Calculated properties

| Formula | System | Theory | Remark | Result |
|---|---|---|---|---|
| gas-phase ligand transfer AlHF2 + AlH3 → AlH2F + AlH2F | - | ωB97M-V//ωB97X-D3(BJ) | not checked against measurements | enthalpy change of the reaction at 298 K -3.6 kJ/mol; ΔGr at 1 bar and 100 °C -7.3 kJ/mol; ΔGr at 1 bar and 200 °C -8.3 kJ/mol; ΔGr at 1 bar and 300 °C -9.3 kJ/mol; ΔGr at 1 bar and 400 °C -10.3 kJ/mol |
| gas-phase ligand exchange Al(CH3CH(CH3)O)(CH3)2 + SiCl(CH3)3 → Al(CH3CH(CH3)O)(CH3)Cl + Si(CH3)4 | - | PBE0-D3(BJ)//ωB97X-D3(BJ) | not checked against measurements | enthalpy change of the reaction at 298 K -53.5 kJ/mol |
| gas-phase reaction RhF6 → RhF5 + F | - | CCSD(T)//PBE0-D3(BJ) | not checked against measurements; the program warned about an electronic state | reaction enthalpy ΔrH at T = 298 K 170.2 kJ/mol |
| the gas-phase ligand exchange Ru(CH3)2Cl2 + Al(CH3)3 → Ru(CH3)3Cl + Al(CH3)2Cl | - | ωB97M-V//ωB97X-D3(BJ) | not checked against measurements | enthalpy change of the reaction at 298 K -83.8 kJ/mol; ΔGr at 1 bar and 100 °C -77.0 kJ/mol; ΔGr at 1 bar and 200 °C -76.1 kJ/mol; ΔGr at 1 bar and 300 °C -75.2 kJ/mol; ΔGr at 1 bar and 400 °C -74.6 kJ/mol |
| oxidative addition Mo(CH2CHCHCH2)2(g) + CH4(g) → MoH(CH2CHCHCH2)2(CH3)(g) | - | PW6B95-D3(BJ)//ωB97X-D3(BJ) | the same calculation in ωB97M-V missed its lab check on transition metals' reaction enthalpies | enthalpy change of the reaction at 298 K -14.8 kJ/mol |
| the gas-phase oxidative addition IrCp + HCl → IrHCpCl | - | ωB97M-V//ωB97X-D3(BJ) | this method missed its lab check on transition metals' reaction enthalpies; strong spin-orbit coupling is left out | enthalpy change of the reaction at 298 K -335.3 kJ/mol; ΔGr at 1 bar and 100 °C -273.2 kJ/mol; ΔGr at 1 bar and 200 °C -256.3 kJ/mol; ΔGr at 1 bar and 300 °C -239.4 kJ/mol; ΔGr at 1 bar and 400 °C -222.6 kJ/mol |
| the gas-phase oxidative addition Mo(EtCp)2 + HCl → MoH(EtCp)2Cl | - | PW6B95-D3(BJ)//ωB97X-D3(BJ) | the same calculation in ωB97M-V missed its lab check on transition metals' reaction enthalpies | enthalpy change of the reaction at 298 K -173.0 kJ/mol |
| vapor-phase abstraction reaction of GeH4 with oxygen atoms producing GeH3 and OH | - | PBE0-D3(BJ)//ωB97X-D3(BJ) | - | enthalpy change of the reaction at 298 K -78.1 kJ/mol |
| RuF5 + (CH3)3CNH2 → Ru((CH3)3CNH)F4 + HF (protonolysis, gas phase) | - | ωB97M-V//ωB97X-D3(BJ) | this method missed its lab check on transition metals' reaction enthalpies | enthalpy change of the reaction at 298 K -139.4 kJ/mol; ΔGr at 1 bar and 100 °C -123.3 kJ/mol; ΔGr at 1 bar and 200 °C -118.6 kJ/mol; ΔGr at 1 bar and 300 °C -114.1 kJ/mol; ΔGr at 1 bar and 400 °C -109.6 kJ/mol |
| the gas-phase ligand exchange Sb(N(CH3)2)3 + Si2H6 → SbH(N(CH3)2)2 + CH3N(CH3)SiH2SiH3 | - | r²SCAN-D4//ωB97X-D3(BJ) | not checked against measurements | enthalpy change of the reaction at 298 K -22.3 kJ/mol |
| the gas-phase protolysis SiBr4 + CH3C(O)OH → SiBr3OC(CH3)(O) + HBr | - | ωB97M-V//ωB97X-D3(BJ) | - | enthalpy change of the reaction at 298 K -8.1 kJ/mol; ΔGr at 1 bar and 100 °C -3.7 kJ/mol; ΔGr at 1 bar and 200 °C -2.2 kJ/mol; ΔGr at 1 bar and 300 °C -0.8 kJ/mol; ΔGr at 1 bar and 400 °C 0.5 kJ/mol |
| gas-phase reaction WF4I2 + HI → WF3I3 + HF | - | PBE0-D3(BJ)//ωB97X-D3(BJ) | the same calculation in ωB97M-V missed its lab check on transition metals' reaction enthalpies | enthalpy change of the reaction at 298 K 39.2 kJ/mol |
| gas-phase protolysis Ti(N(CH3)2)3Cp + CH3OH → Ti(N(CH3)2)2(CH3O)Cp + HN(CH3)2 | - | ωB97M-V//ωB97X-D3(BJ) | this method missed its lab check on transition metals' reaction enthalpies | enthalpy change of the reaction at 298 K -68.4 kJ/mol; ΔGr at 1 bar and 100 °C -70.1 kJ/mol; ΔGr at 1 bar and 200 °C -70.5 kJ/mol; ΔGr at 1 bar and 300 °C -70.8 kJ/mol; ΔGr at 1 bar and 400 °C -71.1 kJ/mol |
| the gas-phase oxidative addition Rh(C2H4)2(acac) + CH3OH → RhH(C2H4)2(CH3O)(acac) | acac: acetylacetonate | r²SCAN-D4//ωB97X-D3(BJ) | the same calculation in ωB97M-V missed its lab check on transition metals' reaction enthalpies | enthalpy change of the reaction at 298 K 64.8 kJ/mol |
| the gas-phase ligand exchange RuOF4 + Zn(C2H5)2 → RuO(C2H5)F3 + Zn(C2H5)F | - | CCSD(T)//ωB97X-D3(BJ) | not checked against measurements | enthalpy change of the reaction at 298 K -186.9 kJ/mol |
| gas-phase reaction SiHCl3 + HBr → SiBrCl3 + H2 | - | PW6B95-D3(BJ)//ωB97X-D3(BJ) | - | enthalpy change of the reaction at 298 K -69.9 kJ/mol |